When substitutional Sc on the La site in hexagonal lanthana (charge +1, spin 1/2, about Cs symmetry, nucleus: La with 7 O at 2.33 to 2.71 Å, 5.25 Å from the atom with the most spin, mean of 2 alike) is calculated with HSE06 (remark: the isotropic part lacks core polarization), the ¹³⁹La Fermi contact hyperfine coupling is 2.10 MHz and the anisotropic ¹³⁹La hyperfine coupling constant b (A∥ = a + 2b) is 0.93 MHz.